First-principles data

| Crystal | Symmetry | Case | Functional | Seebeck coefficient α at 900 K for 10¹⁹ cm⁻³ electron doping with relaxation time τ ∝ 1/DOS [uV/K] | S (p = 10¹⁹ cm⁻³, T = 900 K, 1/τ ∝ DOS) [uV/K] |
|---|---|---|---|---|---|
| Cu2ZnTiTe4 | P31 | temperature: 900, doping: 19 | scattering in proportion to the density of states in r2SCAN with spin-orbit coupling | -519 | 411 |
| tetragonal AgCuB2Se4 | I-4, No. 82 | temperature: 900, bands: hse06, doping: 19 | Boltzmann transport with scattering in proportion to the density of states (r2SCAN's bands fitted to HSE06's, with spin-orbit coupling) | -305 | 429 |
| YCuTe2 | P3m1 | temperature: 900, bands: hse06, doping: 19 | Boltzmann transport with scattering in proportion to the density of states (r2SCAN's bands fitted to HSE06's, without spin-orbit coupling) | -487 | 373 |
| Ag2MgGeTe4 | I-42m | temperature: 900, bands: hse06, doping: 19 | Boltzmann transport with scattering in proportion to the density of states (r2SCAN's bands fitted to HSE06's, with spin-orbit coupling) | -172 | 252 |